Simulation summary

Crystal, System, Functional, Remark, "ΔE_ads, reactive, from the gas phase (exothermic < 0) [eV]"
"SiH3(NiPr2) adsorbed on hydroxylated bixbyite In2O3(111), with 3.4 bridging OH per nm²", "coverage 0.56 per nm², reacted: split into SiH2 (on O) and C6H15N (unbound), 1 Si-H and 1 Si-N bonds opened and 1 N-H bond formed", RPBE-D3//r2SCAN+rVV10, "not checked against measurements; electrons probably enter the slab's conduction band, so it's sensitive to the cell and method; other products may be lower", -2.27